pyrite-type GeN2 (Pa-3, cubic) by r2SCAN+rVV10 => volume 8.5 Å³ per atom
Sn2InNa6 (Cmcm, orthorhombic) by r²SCAN => volume 26.4 Å³ per atom
GeTe2 (germanium ditelluride) (I-42d, tetragonal) by HSE06+D3 => computed E_gap 0.33 eV [experimental value: GeTe2 (phase not stated): optical gap = 0.84 eV (film, annealed at 80 °C, partly crystallised, Tauc plot)]
CuScSnS3 (Cmc21) by HSE => computed smallest valence-to-conduction band separation at the same k-point 2.20 eV, computed band gap in the presence of spin-orbit coupling 2.00 eV, ρ 4.36 g cm⁻³, energy above the lowest-energy combination of other phases 33 meV atom⁻¹